Computed values

With transition-state theory on r2SCAN+rVV10, we obtain for bis(cyclopentadienyl)dihydridomolybdenum adsorbed on a full inhibitor layer of butanethiol (bound by BuSH → C4H9* + S* + ½ H2; 2.7 per nm²) on bare W(110) (1.48 nm² cell, gas at 10 Pa) (remark: not checked against measurements; with estimated vibrations) a log10(equilibrium coverage) of the molecularly adsorbed species at 250 °C, as a fraction of sites and with reactions neglected of -6.9.
With B2GP-PLYP-D3(BJ)//ωB97X-D3(BJ), we obtain for gaseous InH(NEt2) (name: (diethylamido)hydridoindium) (remark: not checked against measurements) an ionization energy without geometry relaxation of 7.32 eV, an adiabatic IE of 5.97 eV, a vertical EA of 1.05 eV, an electron affinity (adiabatic) of 1.62 eV and a first VDE of the corresponding monoanion of 1.93 eV.